Calculated properties

Crystal	System	Functional	Remark	Result
amorphous In-Zn oxide (In:Zn = 2:1)	O atom (bonded to 4 In; 3.00 Å from the defect) at an O vacancy (charge 0; the missing O was bonded to 3 In and 1 Zn; nearest metals In at 1.2 Å, In at 2.2 Å, In at 2.4 Å, Zn at 2.6 Å and In at 3.6 Å)	HSE06 on r2SCAN geometries	such values missed their lab check; a learned potential made the glass; it may ionize in a larger cell	¹⁷O quadrupole coupling C_Q (eQV_zz/h) -2.12 MHz
rock-salt MgO	point defect Hg_Mg, net spin 0 μB at charge 0 and 1 μB at charge -1	DD-r2SCAN	such values missed their lab check	structural relaxation energy of the q = 0 state from the atomic positions of the q = -1 state 1.38 eV; Huang–Rhys factor S for relaxation in charge state 0 from the geometry of charge state -1 18; effective phonon energy at charge 0, 0/-1 configuration coordinate 72 meV; structural relaxation energy of the q = -1 state from the atomic positions of the q = 0 state 1.31 eV; Huang–Rhys factor S for relaxation in charge state -1 from the geometry of charge state 0 17; effective phonon energy at charge -1, 0/-1 configuration coordinate 70 meV
V_Si near the SiO2/Si0.75Ge0.25(110) interface (Si0.75Ge0.25 pseudomorphic to Si)	8.7 Å into the Si0.75Ge0.25 from interface 1, at a site bonded to 3 Ge + 1 Si	DFT-r2SCAN	one site in one model; the same calculation in HSE06 missed its lab check	Et − Ev (0/-1), Si0.75Ge0.25 0.34 eV
Mn impurity at the coincidence-matched Ru(0001)/Ta(110) (bcc) heterointerface	one solute atom per 0.76 nm², matched at 6:5 surface cells, rotated by 19.5°, Ta strained by 0.2% and -1.8%	RPBE	the same calculation in r2SCAN missed its lab check; an idealized interface, with no sites tried inside the Ta; the conductor would break within itself first	Rice-Wang change in work of separation per solute atom, solute on the Ru fracture surface (negative if embrittling) -0.23 eV
V_O near the a-HfO2/1L-MoS2 interface	3.0 Å into the amorphous HfO2 from interface 2, at a site bonded to 4 Hf, Fermi level at the VBM of monolayer MoS2, against O2 molecules	HSE06+D3(BJ)	one site in one model; a nearby site is lower; a lower state of another sort isn't counted; a lower structure may be missing; not checked against measurements	E_form(q = +2) 1.03 eV
CH3 at Si-terminated MoSi2(112) (tetragonal polymorph) precovered by 4.0 PF3 per nm²	1.24 nm² cell	rev-vdW-DF2	the surface itself rearranges; the layer rearranges into a lower form than its reference; an adsorbed state may be short-lived; the layer has a lower arrangement that the search missed; the search may have missed a lower arrangement of the layer	net QTAIM charge on the adsorbate -0.59 e; change in surface work function after adsorption -0.05 eV; largest harmonic frequency of the adsorbed species 3049 1/cm
amorphous In-Ga oxide (In:Ga = 1:2)	O atom (bonded to 3 Ga; 3.16 Å from the defect) at an O vacancy with two H 3.5 and 4.1 Å away (charge 0; as two H on metals; the missing O was bonded to 1 In and 2 Ga; the metals nearest to the vacant site are Ga at 2.0 Å, In at 2.0 Å, Ga at 2.3 Å, In at 3.0 Å and In at 3.5 Å)	DFT-r2SCAN	not checked against measurements; a learned potential made the glass; with the core hole its sign may differ	O 1s XPS binding energy shift (initial-state approximation) referenced to the mean of all O sites in the defect-free film -0.42 eV; initial-state oxygen 1s core-electron binding energy minus that of the same atom without the defect -0.53 eV
non-crystalline As2Se3	one CO2 molecule, at one cell's bottleneck, centred 2.23 Å from the nearest atom of the undisturbed glass, closest contact C to As 2.92 Å	PBE0-D3(BJ) on r2SCAN+rVV10 geometries	not checked against measurements; a learned potential made the glass; a lower path may be missing	activation energy of permeability (peak of the lowest-barrier path across the glass, gas-phase reference) 0.82 eV; diffusion activation energy ED (maximum along the most favourable pathway through the glass, measured from the most stable site) 1.03 eV